{"formula": "CuPdAu7", "sg": "P-31m", "xc": "PET-OMAD-S (machine-learned potential)", "polycrystalline transverse sound velocity [km s⁻¹]": 1.261, "ΘD (elastic) [K]": 168.7}
{"formula": "Ag2HgBr2I2", "sg": "P1", "xc": "r2SCAN", "polycrystalline transverse sound velocity [km s⁻¹]": 0.855, "ΘD (elastic) [K]": 87.59}
{"formula": "Mg2CuInSe4", "sg": "P1", "case": "ordered, space group P1, 54% unlike pairs", "xc": "MACE-MPA-0 (machine-learned potential)", "polycrystalline transverse sound velocity [km s⁻¹]": 1.925, "ΘD (elastic) [K]": 216.5}
{"formula": "Ta2MnPt9", "sg": "P4/mmm", "xc": "PBEsol", "polycrystalline transverse sound velocity [km s⁻¹]": 2.454, "ΘD (elastic) [K]": 329.7}
{"formula": "ordered Cs2AuP0.5Sb0.5", "sg": "Amm2", "xc": "PBEsol", "polycrystalline transverse sound velocity [km s⁻¹]": 0.946, "ΘD (elastic) [K]": 95.01}
{"formula": "Nb2Co3NiSi4", "sg": "P-4m2", "xc": "PBEsol", "polycrystalline transverse sound velocity [km s⁻¹]": 3.820, "ΘD (elastic) [K]": 546.6}
{"formula": "PdPb", "sg": "Cmcm", "xc": "r2SCAN", "polycrystalline transverse sound velocity [km s⁻¹]": 1.418, "ΘD (elastic) [K]": 169.9}
{"formula": "Ni5Al3", "sg": "P3m1", "xc": "PBEsol", "polycrystalline transverse sound velocity [km s⁻¹]": 2.962, "ΘD (elastic) [K]": 433.4}
{"formula": "SrCaPtCuAl4", "sg": "C2", "case": "C2 ordered phase", "xc": "PET-OMAD-S (machine-learned potential)", "polycrystalline transverse sound velocity [km s⁻¹]": 2.750, "ΘD (elastic) [K]": 332.1}
{"formula": "VMnFeGa", "sg": "P4222", "xc": "SevenNet-0 (machine-learned potential)", "polycrystalline transverse sound velocity [km s⁻¹]": 2.346, "ΘD (elastic) [K]": 345.6}
{"formula": "SrPb2Te3", "sg": "Immm", "xc": "PBEsol", "polycrystalline transverse sound velocity [km s⁻¹]": 1.778, "ΘD (elastic) [K]": 181.0}
{"formula": "YSc2In2N5", "sg": "C2/c", "xc": "MACE-MPA-0 (machine-learned potential)", "polycrystalline transverse sound velocity [km s⁻¹]": 4.163, "ΘD (elastic) [K]": 587.8}